Compound; Case; Theory; Remark; Si 2p3/2 BE (vs. E_vac of the adsorbate-free surface, one-point calibration to experiment) [eV]; E_B(Si 2p3/2) − E_B(substrate Si 2p3/2) [eV]; Si 2p3/2 core-level shift excluding final-state screening, relative to the same line of the substrate [eV]; Si 2p3/2 final-state shift vs. the substrate line [eV]
clean β-Si3N4(10-10) surface; Si atom (bonded to 3 C and N) of intact adsorbed SiMe3(NMe2), coverage 0.76 per nm²; r2SCAN ΔSCF on r2SCAN+rVV10 geometries; "its lab check passed, but had no case like this; a bond of the surface opens"; 107.20; -0.19; -0.57; 0.38